Calculated properties

| Formula | Symmetry | System | Functional | Remark | Result | lab value |
|---|---|---|---|---|---|---|
| orthorhombic C5HfTa2V2 | Immm | - | SCAN | - | calculated bandgap energy 0.00 eV | - |
| orthorhombic IrSi2V | Pmc21 | in the unit cell of TiIrSi2 | PBEsol | - | ⟨dNN⟩ 2.383 angstrom; average distance from the V site to its 7 nearest neighbors 2.564 angstrom | - |
| Ga2InP3 | P3m1 | -0.75% biaxial strain in the (0001) plane | r2SCAN | - | direction-averaged hole mass mh (harmonic mean) 0.243 m_e | - |
| orthorhombic Al4AsP3 | Amm2 | - | r2SCAN | without LO-TO splitting | highest-frequency Γ mode without LO–TO splitting 431 cm^-1 | - |
| PdAgCu2 | P4/mmm | +1.5% biaxial strain in the (001) plane | PBEsol | - | perpendicular strain ε⊥ along the (001) normal -2.528 % | - |
| tetragonal Fe2LaP2 | I4/mmm | biaxially strained by +1.6% in the (001) plane | MACE-MPA-0 (machine-learned potential) | - | cell volume per atom 15.7 Å3/atom | - |
| tavorite-type FFeO4S | C2/c | - | r2SCAN | - | calculated k-mesh bandgap (can be wider than the actual bandgap, values under 0.1 eV given as 0) 1.98 eV | - |
| rhombohedral CoNi2O6Te | R3 | +4.5% [11-20]/[0001] shear strain | PBEsol | - | magnetic moment 0.30 μB/atom | - |
| cubic GeTe | Fm-3m | - | HSE06 | doubtful: the step to a band edge, which was taken from another method's bands, may not hold here | calculated lowest direct bandgap 0.319 eV | - |
| tetragonal Hf5MnSb2 | I4/mcm | - | PBE | - | magnetic moment 0.11 μB/atom | - |
| cubic In3La | Pm-3m | - | rev-vdW-DF2 | - | calculated bandgap energy 0.00 eV | band gap 0 eV (AuCu3 type, a metal, no gap) |
| trigonal Hg2STe | P3m1 | biaxially strained by +1% in the (0001) plane | PBEsol | - | lattice parameter along the a axis 4.425 angstrom; length of lattice vector c 7.152 angstrom; volumetric mass density 7.680 g/cm3; ⟨dNN⟩ 2.628 angstrom; shortest bond length from Te to its first coordination sphere 2.779 angstrom; first-shell Te bond distance (max.) 2.822 angstrom | - |
| α-AuF6O2 | - | at 3 GPa | r2SCAN+rVV10 | - | calculated bandgap energy 0.00 eV | - |
| hexagonal S2Ti | P63/mmc | - | r2SCAN+rVV10 | - | lowest ω_opt(Γ) (< 0 if imaginary) 24.92 cm^-1 | - |
| rhombohedral AlGa2In2P5 | R3m | (0001) in-plane biaxial strain of -3.6%, no out-of-plane cell relaxation | GFN1-xTB (tight binding) | - | strain energy Es 34.00 meV atom⁻¹; ⟨σ∥⟩ (tension positive) -6.972 GPa | - |
| tetragonal GeSe8Ti3 | P-4m2 | at 1 GPa | LDA | - | mean density of states in a window of roughly ±0.4 eV centred on EF 0.438 states/eV per atom | - |
| GaAl4PAs4 | R3m | -1% biaxial strain in the (0001) plane | HSEsol | - | calculated lowest direct bandgap 2.129 eV | - |
| KLaTi2O6 | Pmm2 | - | r2SCAN | - | calculated lowest direct bandgap 2.506 eV | - |
| Pb3SSeTe | I4mm | - | PET-OMat-S (machine-learned potential) | - | formation enthalpy -0.48 eV per atom | - |
| TiW2TaSi4 | Pmm2 | - | SevenNet-l3i5 (machine-learned potential) | without LO-TO splitting | highest-frequency Γ mode without LO–TO splitting 366 cm^-1 | - |
| MoWS4 | C2/m | +1% biaxial strain in the (100) plane | PBE+D3(BJ) | doubtful | electron effective mass 0.62 m_e | - |
| tetragonal As4In5Sb | I-4m2 | - | PBE0 | - | calculated bandgap energy 0.50 eV | - |
| orthorhombic Co4NiPd3 | Amm2 | - | PBEsol | - | magnetic moment 1.09 μB/atom | - |
| tetragonal CaO9Pb2Ti3 | P4mm | - | MACE-MPA-0+D3(BJ) (machine-learned potential) | - | GH 42.56 GPa; E_VRH 111.1 GPa; c11 263.3 GPa; c12 103.8 GPa; c13 74.97 GPa; c33 67.83 GPa | - |